- CdAg2ZrS4 [I-4]: AM05 (remark: doubtful: it includes the strain energy of another functional's geometry) E_form -0.63 eV per atom
- Ag3LiS2 [R-3m, no. 166]: r2SCAN (remark: doubtful: it relaxed to a cell whose proportions differ from the given one's by over 8%) E_form -0.37 eV per atom
- YPd6Ga [P4/mmm, no. 123]: MACE-MPA-0 (machine-learned potential) E_form -0.66 eV per atom
- Zn5Si [P-62m, no. 189]: HSE06 (remark: doubtful: it includes the strain energy of another functional's geometry) E_form 0.20 eV per atom